Simulation summary

Formula & Symmetry & Case & Method & Remark & Onset of empty surface states below the bulk CB edge [eV] & Directionally averaged tensile surface stress [N/m] \\
\hline
Ca$_{5}$P$_{3}$F(0001) slab & No. 193 & outermost layer a half layer of Ca$_{2}$F, subsurface Ca$_{3}$P$_{3}$ & r2SCAN & - & 0.15 & 0.3 \\
Na2LiGaAs2 & Cmce & (110) surface, ending in Na over As and Li & r2SCAN & - & 0.14 & 0.1 \\
K3BAs2 & C2/c & (001) surface, ending in K over As & r2SCAN+rVV10 & - & 0.33 & 0.2 \\
Y2Cu2O5 & Pnma & (001) surface, ending in CuO2 over Y2CuO3 & r2SCAN & - & 0.22 & 0.3 \\
LiSr$_{4}$Si$_{4}$N$_{8}$F(100) slab & No. 104 & outermost layer SrSi, subsurface N & r2SCAN & - & 1.73 & 0.2 \\
Sr$_{2}$H$_{3}$I(0001) slab & No. 164 & outermost layer a half layer of I, subsurface Sr & r2SCAN & - & 0.31 & 0.2 \\
TiTa$_{3}$O$_{6}$(21-34) slab & No. 148 & outermost layer TiO$_{2}$ (out of TiTa$_{3}$O$_{6}$), subsurface TaO$_{2}$ (out of TiTa$_{3}$O$_{6}$), TiTa$_{2}$O$_{4}$ (out of TiTa$_{3}$O$_{6}$), Ta$_{3}$O$_{4}$ (out of TiTa$_{3}$O$_{6}$) and TiTa$_{3}$O$_{6}$ & r2SCAN+U & - & 0.11 & 0.2 \\
Gd$_{2}$Zn(SO$_{4}$)$_{2}$(TeO$_{3}$)$_{2}$(010) slab & No. 2 & outermost layer O, subsurface O and OTe & r2SCAN & - & 0.11 & 0.2 \\
La$_{3}$AlCrS$_{7}$(001) slab & No. 4 & outermost layer S, subsurface S and La & r2SCAN & - & 0.16 & 1.8 \\
Ba$_{3}$ZnO$_{4}$(10-11) slab & No. 167 & outermost layer a half layer of BaZnO, subsurface Ba & r2SCAN & - & 0.14 & 0.3 \\
AgVP$_{2}$O$_{7}$(100) slab & No. 14 & outermost layer O, subsurface O and P & r2SCAN+U & - & 0.18 & 0.8 \\
Co(VO)$_{2}$(PO$_{4}$)$_{2}$(10-1) slab & No. 14 & outermost layer V, subsurface 2 O & r2SCAN+U & - & 0.38 & -0.3 \\
perovskite SmTiO$_{3}$(010) slab & - & outermost layer a half layer of SmO, subsurface O & r2SCAN+U & 4f levels left out & 0.59 & 2.1 \\
LiSrBi(001) slab & No. 62 & outermost layer Sr, subsurface Bi & r2SCAN+rVV10 & - & 0.40 & 0.1 \\
V2P4S13 & P-1 & (011) surface, ending in 2 S over 2 S and S & r2SCAN+rVV10 & - & 0.24 & 0.1 \\
Li2CuO2 & Immm & (103) surface, ending in Li over O & r2SCAN & - & 0.72 & 2.0 \\
Ca$_{2}$GeB$_{2}$O$_{7}$(201) slab & No. 113 & outermost layer O, subsurface O, O and B & r2SCAN & - & 0.52 & 0.9 \\
Y$_{2}$Cu(SO$_{4}$)$_{2}$(TeO$_{3}$)$_{2}$(001) slab & No. 2 & outermost layer Y, subsurface O & r2SCAN & - & 0.30 & 0.8 \\
B2AsP & I-42d & (001) surface, ending in half a plane of B over AsP & r2SCAN & - & 0.73 & 2.2 \\
elpasolite cesium silver bismuth bromide(100) slab & - & outermost layer a half layer of Cs$_{2}$Br$_{2}$, subsurface AgBiBr$_{4}$ & r2SCAN+rVV10 & - & 0.11 & 0.3 \\
VSiO(PO4)2 & P4/ncc & (100) surface, ending in half a plane of O over P, half a plane of O, O, O, VSiO, O, O, 2 O, P, P, 2 O and O & r2SCAN+U & - & 0.39 & 0.4 \\
YAsTe(001) slab & No. 62 & outermost layer Y, subsurface Te & r2SCAN+rVV10 & - & 0.17 & 0.2 \\
La$_{3}$Mn$_{2}$Sb$_{3}$O$_{14}$(11-20) slab & No. 166 & outermost layer a half layer of La$_{2}$Sb$_{2}$, subsurface 2 O & r2SCAN+U & - & 0.38 & 0.5 \\
BaLaBi$_{2}$S$_{6}$(011) slab & No. 14 & outermost layer S, subsurface S & r2SCAN+rVV10 & - & 0.49 & 0.3 \\
PdCrSbO$_{6}$(110) slab & No. 102 & outermost layer 3 O, subsurface Pd$_{2}$Cr$_{2}$Sb$_{2}$O$_{6}$ & r2SCAN+U & - & 0.16 & 1.6 \\
In7Cr9S24 & Cm & (010) surface, ending in In over 2 S, InCr2S4, 2 S, Cr and CrS & r2SCAN & - & 0.31 & 0.4 \\
MgMnSi2O6 & C2/c & (001) surface, ending in O over O and SiO & r2SCAN+U & - & 0.64 & 3.0 \\
rocksalt zinc oxide(210) slab & - & outermost layer ZnO, subsurface ZnO & r2SCAN & - & 0.15 & 1.5 \\
SrAgP(10-11) slab & No. 194 & outermost layer a half layer of Sr, subsurface Ag & r2SCAN & - & 0.15 & 0.0 \\
CsBi$_{2}$Br$_{7}$(001) slab & No. 2 & outermost layer Br, subsurface Br and Bi & r2SCAN+rVV10 & - & 0.10 & 0.1 \\
FeGa2Se4 & I-4 & (001) surface, ending in half a plane of Ga over 2 Se & r2SCAN & - & 0.29 & 1.2 \\
Te3SeO8 & P-1 & (101) surface, ending in O over O, Se, O, Te (out of Te2O), TeO (out of Te2O), 2 O, O, O and Te & r2SCAN+rVV10 & - & 0.16 & 0.1 \\